Relaxed structures from a DFT study of an extra F atom in amorphous Ti42Si8N50

They can include metastable forms, forms that only their symmetry keeps from distorting, and reference structures, such as a clean host or a free molecule. Many lattices were held, and may come from another functional. Learned potentials proposed many of the starting structures, and made any amorphous part.

A cell of the glass with one added F atom (1 F, 60 N, 10 Si and 50 Ti atoms), relaxed in r2SCAN:
121
Lattice="10.8807 0.1885 0.086 0.1852 11.195 0.2842 0.0834 0.2838 10.9166" pbc="T T T"
N 8.446 1.368 0.135
N 0.869 0.67 0.206
Ti 6.863 4.386 0.246
N 9.19 7.12 0.332
Si 5.866 9.269 0.32
Ti 0.841 9.671 0.549
Ti 1.342 2.571 0.577
N 6.287 10.893 0.826
Ti 3.1 8.402 0.997
N 5.729 2.915 1.15
N 3.267 6.306 1.148
Ti 9.4 2.762 1.265
Si 4.971 6.572 1.278
F 0.279 5.469 1.5
N 8.344 4.441 1.592
N 5.33 8.233 1.599
N 10.014 10.176 1.742
N 3.882 0.256 1.806
N 2.967 3.389 1.839
Ti 8.369 11.186 1.95
Ti 9.118 8.15 2.002
N 0.202 3.03 2.254
N 1.979 9.35 2.31
Ti 6.943 2.864 2.628
Ti 4.062 1.955 2.728
N 7.543 9.391 2.699
N 8.608 1.701 2.79
Ti 3.253 4.971 2.812
N 5.229 5.888 2.768
Si 0.315 4.588 2.936
Ti 5.915 10.802 2.931
Si 8.257 5.19 3.138
N 7.979 6.854 3.183
N 10.546 7.83 3.31
Ti 0.238 9.588 3.254
Ti 6.286 7.949 3.408
Ti 3.19 10.42 3.446
N 0.329 0.412 3.695
N 5.741 1.449 3.692
Ti 10.194 2.255 3.912
N 1.594 5.271 3.85
N 7.047 4.348 4.06
N 9.758 4.917 4.05
N 3.058 1.006 4.249
N 4.871 9.589 4.209
Si 5.578 5.3 4.297
Si 8.291 9.764 4.295
Ti 7.644 1.018 4.458
N 4.297 4.118 4.503
Ti 1.157 7.307 4.706
Si 1.48 1.053 4.809
Ti 9.359 6.978 4.77
N 1.002 2.701 5.14
N 5.696 6.748 5.221
N 0.454 9.133 5.232
Ti 4.68 0.245 5.368
Ti 5.664 2.776 5.44
N 9.158 1.874 5.665
Ti 2.872 3.352 5.703
Ti 10.279 10.995 5.672
Ti 0.523 4.657 5.793
Ti 4.522 8.528 5.831
Ti 8.443 4.117 5.888
N 2.765 7.59 5.886
N 6.517 0.996 6.129
N 1.066 0.282 6.341
N 8.211 6.22 6.266
N 10.923 6.753 6.301
Ti 2.017 9.451 6.453
N 6.722 3.898 6.569
Si 6.686 6.939 6.642
Ti 7.352 10.167 6.569
N 4.091 2.069 6.714
Ti 10.718 2.269 6.876
N 6.254 8.608 6.935
Ti 10.294 8.578 6.985
N 2.166 4.548 7.105
N 3.809 9.902 7.273
N 9.313 10.385 7.341
Ti 2.828 0.562 7.419
Ti 8.238 1.067 7.404
N 10.116 4.102 7.382
Ti 1.783 6.682 7.432
Ti 9.613 6.016 7.796
Ti 5.612 1.335 7.972
N 1.043 8.647 8.025
N 6.27 6.386 8.204
Ti 0.26 10.645 8.343
Ti 6.66 4.282 8.419
N 9.981 1.467 8.548
Ti 3.459 3.214 8.459
N 9.027 7.885 8.471
Ti 5.439 9.715 8.486
N 7.026 10.923 8.54
N 7.227 2.327 8.703
Ti 0.827 4.164 8.883
N 3.411 6.992 8.991
N 4.809 4.481 9.15
Ti 8.53 9.705 9.113
Si 4.922 6.19 9.228
Ti 2.71 9.156 9.218
Ti 9.004 3.071 9.328
N 0.41 6.001 9.293
N 8.288 5.086 9.51
Si 1.805 0.572 9.588
N 4.718 1.981 9.724
Ti 7.703 7.134 9.734
Ti 10.753 8.094 9.833
N 2.369 4.036 10.107
N 6.987 8.869 10.105
N 10.182 10.042 10.113
Ti 10.061 0.743 10.395
Ti 2.195 6.36 10.386
N 4.406 9.636 10.381
N 10.618 3.636 10.543
Ti 6.609 1.882 10.586
Ti 4.041 0.45 10.743
Ti 9.727 5.498 10.841
N 5.838 6.334 10.777
N 1.6 8.209 10.796
Ti 4.184 3.504 10.93

A cell of the glass with one added F atom (1 F, 60 N, 10 Si and 50 Ti atoms), relaxed in r2SCAN:
121
Lattice="11.0318 0.0463 0.2321 0.0464 11.0283 -0.0141 0.2326 -0.0146 11.0968" pbc="T T T"
N 0.051 0.993 0.045
Ti 2.085 1.381 0.295
N 4.397 1.512 0.47
N 4.103 4.411 0.463
N 0.806 9.094 0.452
Ti 2.803 9.492 0.537
Ti 6.675 1.56 0.996
Ti 5.986 5.059 1.191
N 2.155 6.574 1.211
N 8.583 2.125 1.312
Si 8.703 5.967 1.322
Ti 10.609 2.664 1.48
N 1.587 2.959 1.542
N 9.375 7.646 1.47
Ti 2.617 4.533 1.611
Si 5.827 8.329 1.583
Ti 0.271 10.749 1.751
N 2.342 0.097 1.89
N 4.175 8.934 1.86
N 9.242 10.406 1.89
N 5.458 6.635 2.115
Ti 0.783 7.945 2.16
Ti 4.285 0.659 2.393
Ti 3.544 7.131 2.436
Si 8.731 8.888 2.491
N 5.999 3.967 2.701
N 6.302 0.916 2.77
N 6.989 8.798 2.84
Ti 8.755 1.01 3.029
Ti 1.767 1.762 3.069
Si 9.67 4.921 3.115
N 10.748 1.423 3.34
N 0.549 9.491 3.261
N 3.261 5.123 3.43
Ti 2.686 9.598 3.419
N 3.768 2.067 3.588
Ti 5.253 5.349 3.914
N 2.56 7.731 3.954
N 4.38 10.375 4.005
Ti 5.676 2.587 4.071
N 9.055 8.217 4.144
Si 8.209 3.498 4.226
Si 7.32 7.922 4.321
Ti 6.277 10.697 4.314
Si 10.25 6.823 4.371
Ti 0.644 10.972 4.543
Ti 1.899 5.994 4.578
N 8.198 0.187 4.651
N 6.625 6.445 4.785
Ti 2.978 3.401 4.941
N 0.926 4.257 4.979
N 1.72 1.652 5.243
Ti 3.524 0.584 5.371
N 5.029 3.994 5.497
N 2.069 9.923 5.507
Ti 10.906 2.713 5.573
N 6.875 9.043 5.573
N 5.708 1.032 5.66
N 8.892 3.369 5.865
Ti 8.859 9.877 5.881
Ti 7.672 1.559 6.057
Ti 2.979 8.226 6.123
N 10.39 0.116 6.16
Ti 7.008 4.649 6.199
N 2.322 6.335 6.445
Ti 6.24 7.326 6.593
Si 9.867 6.85 6.715
Ti 4.077 5.267 6.834
Ti 1.145 4.57 6.921
N 8.197 6.417 6.943
Ti 4.905 2.467 6.977
Ti 0.674 9.791 6.985
N 2.946 3.604 7.131
N 10.033 8.568 7.066
N 4.63 8.434 7.264
Ti 6.292 9.9 7.35
N 3.59 0.776 7.4
Ti 1.902 1.821 7.361
N 8.08 10.859 7.518
N 6.944 2.74 7.595
N 11.039 2.843 7.587
Ti 9.04 3.273 7.836
N 5.846 5.656 7.751
N 10.859 5.949 7.811
Ti 9.841 0.684 7.964
N 1.972 8.717 8.008
N 0.77 0.333 8.218
Ti 1.58 6.869 8.257
Ti 3.673 9.712 8.595
N 6.847 8.397 8.697
Ti 8.862 8.982 8.655
Ti 7.736 6.456 8.802
Ti 6.458 4.099 8.909
N 5.51 10.89 8.899
Ti 7.221 1.014 8.973
Ti 4.877 7.233 8.967
N 4.772 3.013 9.169
Ti 3.012 4.047 9.205
N 8.459 4.637 9.233
Ti 3.973 1.167 9.322
N 3.216 6.127 9.262
N 9.146 1.869 9.498
Ti 0.219 2.327 9.483
N 2.204 2.317 9.523
N 9.245 7.29 9.605
Ti 10.314 5.453 9.745
N 9.986 9.904 9.883
Ti 0.866 10.446 9.967
N 0.713 6.691 10.111
N 2.841 10.805 10.146
N 4.362 8.682 10.166
Ti 6.185 9.549 10.215
F 6.198 6.091 10.275
Si 2.138 5.968 10.713
Ti 8.705 3.351 10.762
N 7.259 0.117 10.881
Si 5.013 3.006 10.918
N 6.701 3.298 10.948
N 10.642 3.847 10.934
Ti 10.439 8.131 10.88
Ti 9.308 0.426 11.113

A cell of the glass with one added F atom (1 F, 60 N, 10 Si and 50 Ti atoms), relaxed in r2SCAN:
121
Lattice="10.9199 -0.0631 -0.1661 -0.0587 11.1016 -0.22 -0.1709 -0.229 10.987" pbc="T T T"
Ti 4.469 0.012 -0.07
N 7.573 5.71 0.009
N 8.044 8.708 0.047
Ti 1.01 6.612 0.212
Ti 9.346 10.237 0.377
N 6.547 0.424 0.538
Ti 0.751 3.514 0.473
N 10.102 6.651 0.728
N 4.289 9.39 0.805
Ti 6.345 9.525 0.872
N 0.296 9.997 0.947
Ti 3.274 5.106 0.969
Ti 7.415 3.842 1.077
Ti 2.013 0.162 1.205
N 9.661 3.746 1.209
Ti 5.877 5.904 1.211
Ti 8.27 7.134 1.223
N 5.06 3.58 1.371
N 2.113 7.869 1.427
N 9.471 0.81 1.457
N 1.325 5.119 1.619
N 3.887 0.831 1.699
Ti 3.138 2.592 1.725
N 6.329 7.762 1.92
N 1.249 1.847 1.976
Ti 4.137 7.802 1.972
Ti 5.738 1.517 2.062
Si 9.349 2.355 2.145
Si 1 8.911 2.177
Ti 10.419 5.305 2.261
N 7.672 2.284 2.553
N 6.953 4.952 2.649
N 4.094 5.876 2.684
Ti 8.031 0.11 2.798
Ti 4.104 10.403 2.757
N 6.099 10.668 2.827
N 1.869 10.253 2.942
Ti 0.059 0.375 2.982
Ti 5.12 4.183 3.31
N 9.373 6.869 3.343
N 9.271 9.991 3.312
Ti 2.196 5.178 3.44
N 3.118 3.406 3.519
Si 10.147 8.479 3.57
N 10.092 2.074 3.693
Ti 6.299 8.778 3.69
N 4.277 8.584 3.758
N 5.625 2.317 4.047
Ti 1.218 2.675 4.039
Ti 7.803 5.781 4.133
Si 7.405 2.582 4.32
N 0.4 4.555 4.337
Ti 4.355 6.713 4.566
N 6.414 7.015 4.629
Si 2.095 10.648 4.638
N 3.779 0.163 4.845
Ti 5.808 0.503 4.963
N 2.211 6.346 4.951
N 0.659 0.37 5.142
Ti 10.624 6.315 5.104
Ti 9.487 0.643 5.199
Ti 9.81 3.487 5.213
Ti 4.069 2.686 5.425
N 4.754 4.607 5.627
N 6.35 9.745 5.597
N 2.167 2.691 5.736
Ti 4.25 9.364 5.687
N 2.145 9.429 5.903
Si 6.552 4.428 6.022
Ti 1.477 4.502 6.308
Ti 0.031 9.473 6.271
N 9.046 10.176 6.4
Ti 2.287 7.4 6.452
N 4.354 7.505 6.479
Ti 6.336 7.602 6.467
N 5.392 1.699 6.661
N 10.478 4.917 6.732
N 9.783 1.964 6.789
N 0.247 7.673 6.761
Ti 0.988 1.533 6.912
Si 7.383 10.192 6.93
Ti 7.698 2.377 7.118
Ti 8.56 5.458 7.238
Ti 4.43 5.693 7.303
N 6.503 5.799 7.409
N 2.811 0.895 7.59
N 2.242 5.801 7.658
N 4.492 10.146 7.661
Si 4.509 0.796 7.794
Ti 2.392 10.209 7.862
N 0.472 10.749 7.898
Ti 9.614 0.278 8.134
N 7.475 0.553 8.136
N 6.885 8.875 8.064
N 1.431 3.01 8.198
Ti 10.364 3.434 8.165
Ti 0.25 6.487 8.358
N 8.448 3.964 8.559
N 9.205 6.667 8.703
Si 5.291 9.154 8.891
N 4.495 4.646 9.009
Ti 2.223 4.483 9.21
N 4.386 7.7 9.22
Ti 8.397 8.354 9.208
Ti 6.65 4.7 9.264
N 4.587 1.31 9.48
Ti 2.403 1.559 9.511
N 9.372 10.029 9.452
N 0.896 7.893 9.686
F 10.444 1.983 9.763
Ti 0.443 9.739 9.764
Ti 6.561 1.085 9.859
N 0.249 4.819 9.866
N 2.303 10.522 9.988
Si 4.417 6.174 10.061
N 6.671 2.93 10.226
Ti 9.236 5.26 10.16
Ti 4.637 3.161 10.357
N 2.724 6.1 10.444
Ti 2.766 8.309 10.471
N 2.577 3.169 10.828
